Calculations on tetragonal Pd2SeS (P-4, no. 81) with r2SCAN+rVV10 yield a mass density of 7.29 g/cc, an energy relative to competing phases of 14 meV/atom, an atomisation energy per atom of 4.08 eV atom⁻¹ and a Fermi-level density of states of 0.03 per eV per atom. Calculations on HfNbSi2 (Pc) with DFT (r2SCAN) yield a mass density of 8.33 g/cc, an energy relative to competing phases of 74 meV/atom, an atomisation energy per atom of 6.26 eV atom⁻¹ and a Fermi-level density of states of 0.38 per eV per atom.